Computed values

formula; system; method; remark; result
interstitial H atom at the asymmetric Σ75 interface joining (3 4̄ 0) and (2 1̄1 10) faces of fcc Cu grains, 52.2° misorientation; site ranked 78 of 151 from the most stable by a learned potential, 1.04 solute atoms per nm²; LAK + Landauer transport; the same calculation in r2SCAN missed its lab check on pure metals' clean boundaries; "ΔRA relative to the clean boundary 0.029 fΩ m²; resistance-area product 0.231 fΩ m²; R̄ 21.2 %; area-normalized Landauer conductance 0.9185 ×10¹⁵ S/m²"
Σ3 (112) symmetric tilt grain boundary about the [11̄0] axis in CsCl-type RuAl, with Mo substituting for Al; 4.59 solute atoms per nm²; LAK + Landauer transport; "the same calculation in r2SCAN missed its lab check on pure metals' clean boundaries; may not be converged"; "ΔRA relative to the clean boundary 0.58 fΩ m²; resistance-area product 1.28 fΩ m²; R̄ 63.5 %; area-normalized Landauer conductance 0.4975 ×10¹⁵ S/m²"
S at the asymmetric 60° grain boundary (-9 3 4)/(-5 -1 20) in C11b MoSi2; lowest arrangement found, 3.32 solute atoms per nm²; LAK + Landauer transport; "the same calculation in r2SCAN missed its lab check on pure metals' clean boundaries; the solute changed the boundary's structure; a lower structure may exist; sensitive to the cell, as the crystal has few channels; may not be converged"; "ΔRA relative to the clean boundary 28.5 fΩ m²; resistance-area product 54.6 fΩ m²; average electron reflection coefficient, incident from the (9̄ 3 4) grain 85.1 %; average electron reflection coefficient, incident from the (5̄ 1̄ 20) grain 87.0 %; area-normalized Landauer conductance 0.01575 ×10¹⁵ S/m²"
W substituting for Al at the Σ3 (112)[1-10] symmetric tilt grain boundary in CsCl-type NiAl; 2.49 solute atoms per nm²; PBEsol + Landauer transport; "the same calculation in r2SCAN missed its lab check on pure metals' clean boundaries; may not be converged"; "ΔRA relative to the clean boundary 0.543 fΩ m²; resistance-area product 0.824 fΩ m²; R̄ 46.4 %; area-normalized Landauer conductance 0.5628 ×10¹⁵ S/m²"
Ru at the [11̄0]-tilt Σ11 (113) symmetric grain boundary in fcc Ir; substituting for Ir, 2.72 solute atoms per nm²; PBEsol+SOC + Landauer transport; "the same calculation in r2SCAN missed its lab check on pure metals' clean boundaries; the solute hardly binds there; the solute's site lies off the boundary plane; may not be converged"; "ΔRA relative to the clean boundary 0.020 fΩ m²; resistance-area product 0.348 fΩ m²; R̄ 40.3 %; area-normalized Landauer conductance 1.157 ×10¹⁵ S/m²"
Si at the coherent Σ3 (112)[11̄0] twin STGB of Mo (bcc); substituting for Mo, 1.37 solute atoms per nm²; r2SCAN + Landauer transport; "this method missed its lab check on pure metals' clean boundaries; may not be converged"; "ΔRA relative to the clean boundary 0.082 fΩ m²; resistance-area product 0.742 fΩ m²; R̄ 47.1 %; area-normalized Landauer conductance 0.6345 ×10¹⁵ S/m²"
fluorite CoSi₂ Σ11 (113)[11̄0] symmetric tilt boundary with Sn replacing Si; 1.07 solute atoms per nm²; r2SCAN + Landauer transport; "this method missed its lab check on pure metals' clean boundaries; may not be converged"; "ΔRA relative to the clean boundary -0.030 fΩ m²; resistance-area product 1.95 fΩ m²; R̄ 61.0 %; area-normalized Landauer conductance 0.3125 ×10¹⁵ S/m²"
W at the symmetric (101̄2)[12̄10] tilt GB in Ru (hcp); substituting for Ru, 5.84 solute atoms per nm²; r2SCAN + Landauer transport; "this method missed its lab check on pure metals' clean boundaries; may not be converged"; "ΔRA relative to the clean boundary 0.005 fΩ m²; resistance-area product 0.549 fΩ m²; R̄ 48.9 %; area-normalized Landauer conductance 0.8902 ×10¹⁵ S/m²"